First-principles data

r2SCAN+rVV10 gives monolayer NbOI₂ in the NbOI₂-type structure (at +4% biaxial strain, in a form with the cell's two metals shifted opposite ways, on the polar form's lattice) (remark: not checked against measurements) an energy relative to the polar form of 16.93 meV per 8-atom cell.